YNbAsO (P4/nmm), neutral arsenic vacancy (V_As), supercell of 32 atoms / DFT-r2SCAN / average outward breathing displacement of the defect's nearest neighbours -0.041 Å / maximum displacement of a host atom from its unrelaxed position 0.062 Å
Ti3Pd4 (R-3), neutral titanium-on-palladium antisite defect (Ti_Pd) (14-fold site), supercell of 28 atoms / DFT-PBEsol / D(E) averaged from about 0.4 eV below to about 0.4 eV above E_F 1.147 states/eV per atom
AgTl2AsSe4 (P1), substitutional lead on the silver site (Pb_Ag), 1 of 4 replaced / r2SCAN+rVV10 / energy of substitution -0.02 eV
LaAlPbGe (P3m1) / SevenNet-0 (machine-learned potential) / bulk modulus B_0 48 GPa
CdI2-type cobalt(II) bromide / HSE12 / net magnetization 1.00 μB per atom
magnesium zirconate (11-20) surface (R-3), 8.0 Å thick / r2SCAN+SOC / electron affinity (EA) 2.46 eV
Mg3Cd5S8 (R3m), neutral Mg vacancy (site 2 of 3), 48-atom cell / TASK / calculated width of the largest electronic gap close to E_F 3.058 eV / calculated HOMO-LUMO gap 0.000 eV
Zr2Fe3Si (P63/mmc) / r2SCAN+rVV10 / net magnetization 0.73 μB per atom